r2SCAN predicts that fcc Rh Σ11 (113)[1-10] symmetric tilt grain boundary containing V solute (substitutional at the most compressed Rh site, one solute per 0.84 nm²) (remark: this method missed its lab check) has an impurity segregation energy with respect to the substitutional position in bulk Rh (negative = attractive) of 0.01 eV.